First-principles data

1. Cr3Si-type Mo3Al, zinc atom occupying an aluminum lattice site, 1 out of 8: DFT-PBEsol substitution energy 0.92 eV
2. Ge2OF4 (Cc), neutral O vacancy, 28-atom cell: DFT-HSE06 computed widest gap near the Fermi level 4.651 eV, computed gap between filled and empty levels 4.651 eV
3. BaIrAs2(100) surface (Cmcm), 11.5 Å slab: DFT-HSE06 computed band gap 0.00 eV
4. alpha-NiMoO4 (C2/m), H substituting for O (site 5 of 5), 1 in 16: DFT-PBEsol net spin moment of the cell 7 μB, largest spin moment on one atom 1.500 μB
5. rock-salt PbS, iridium atom occupying a lead lattice site, 6.25% Ir substitution: DFT (LDA) (remark: doubtful) net spin moment of the cell 0.474 μB, largest spin moment on one atom 0.097 μB
6. CaEuPBr (P2/m): DFT-PBEsol density 4.747 g/cm³, mean distance to the nearest neighbour 2.902 Å, lattice constant a 7.264 Å, lattice constant b 4.187 Å, lattice constant c 7.387 Å, β of the conventional cell 109.4 °
7. Y3AlO (Pm-3m), tantalum atom occupying an yttrium lattice site, 1 out of 24: DFT-HSE06 density of states within about 0.4 eV of the Fermi level 0.481 states/eV per atom
8. Ti4CuNi (P4/mmm): HSE12s density of states within about 0.4 eV of the Fermi level 0.529 states/eV per atom
9. Cd2SnO4 (Pbam), Be substituting for Sn, 1 in 4: AK13 net spin moment of the cell 0.000 μB, largest spin moment on one atom 0.508 μB
10. GaAlAsSb (R3m): PET-MAD-S 1.6 (machine-learned potential) shear modulus (Hill average) 33.61 GPa, Young's modulus (Hill average) 84.38 GPa, elastic constant C11 105.8 GPa, elastic constant C12 34.82 GPa, elastic constant C13 29.03 GPa, elastic constant C33 120.0 GPa
11. Zr3FeAl3Si2(10-10) surface (P-62m), 11.4 Å slab: DFT-r2SCAN surface energy 1.56 J/m2
12. Zr2NiAsP (P63/mmc): BEEF-vdW density of states within about 0.2 eV of the Fermi level 0.202 states/eV per atom
13. Na2LaSbTeS3 (Pm): DFT-PBEsol mean electronic relative permittivity 8.284, long-wavelength refractive index (mean over directions) 2.878
14. MnP-type NiSi (Pnma), (001) surface, 11.0 Å film: DFT-PBEsol work function 4.47 eV; vs experiment: NiSi (Pnma): work function = 4.84 eV
15. Cd5SSeTe3 (Cm): Stillinger-Weber (force field) lowest optical phonon at the zone centre (negative if imaginary) 50.10 cm⁻¹
16. PdAg(11-20) surface (P-6m2), 7.0 Å slab: BLYP work function 4.21 eV
17. Pd7SnP2 (Fmmm), zinc atom occupying a palladium lattice site (12-fold site), 1 out of 21: optPBE-vdW substitution energy 0.95 eV
18. RbCrCl3 (C2/c), (100) surface, 12.0 Å film: DFT-r2SCAN (remark: not the ground state) electron affinity 2.84 eV
19. TiSe2 (R-3m), sheet, number of layers: 3: r²SCAN+D3(BJ) (remark: doubtful) work function 5.45 eV
20. WTi3O8 (Immm): DFT-r2SCAN formation energy -2.98 eV/atom
21. RuH (Fm-3m), (110) surface, 5.6 Å film: r²SCAN+SOC (remark: doubtful: it includes the strain energy of another functional's geometry) surface energy 2.34 J/m2
22. Hf12ZrAl3 (P4/mmm), neutral vacancy on the hafnium sublattice (site 4 of 5), 32 atoms per supercell: DFT-r2SCAN density of states within about 0.4 eV of the Fermi level 0.964 states/eV per atom
23. Cs2NH5 (Cm): HLE17 (remark: doubtful) mean electron effective mass 0.99 m_e
24. Pd5Se4 (P21/c), P substituting for Se (site 1 of 2), 1 in 16: DFT-r2SCAN substitution energy 0.24 eV